Calculations on the (100) surface of Bi2O2Se (I4/mmm) (7.7 Å film) with HSEsol yield a calculated minimum direct band gap of 2.263 eV.